First-principles data

[PET-MAD-S 1.6 (machine-learned potential)] tetragonal Nb₂Si₂Ta [P4/mbm]: volume = 15.8 Å³/atom
[PET-OMat-S (machine-learned potential)] LuScSe4 [P4mm], 1 + 1 superlattice: highest zone-centre vibration of the computed cell = 218.2 cm⁻¹